Computed values

r2SCAN+rVV10 run on monoclinic Zr2SOH2Br2 in Pm finished: energy at which optical absorption first reaches 10 per micrometre = 3.001 eV, R at 589 nm = 21.65 %, n(589 nm) = 2.740, 589 nm extinction coefficient = 0.000, n(193 nm) = 2.154, 193 nm extinction coefficient = 1.762